- Sr5InGe2 (Fmmm), Al_In defect, 1 out of 4: PET-OMAD-S (machine-learned potential) substitutional energy 0.8 eV
- SbSe (P-3m1), Cl_Se defect (site 3 of 3), 1 out of 24: r²SCAN+D3(BJ) substitutional energy 0.1 eV
- YCuAs2 (C2/m), Sb_As defect (4-fold site), 1 out of 16: HSE06 (remark: doubtful: the cell isn't fully relaxed) substitutional energy 0.6 eV
- MgLaCuGa (F-43m), Pb_Mg defect, 1 out of 8: PET-OMat-S (machine-learned potential) substitutional energy 0.2 eV